* VGe (space group P2_13): r2SCAN meta-GGA incompressibility 168 GPa
* DyBiSe3 (space group R3m): r²SCAN+rVV10 incompressibility 35 GPa
* Sc2CuSi2 (space group C2/m): r2SCAN meta-GGA incompressibility 115 GPa
* CaTi3N4 (space group I4/mmm): r2SCAN meta-GGA incompressibility 238 GPa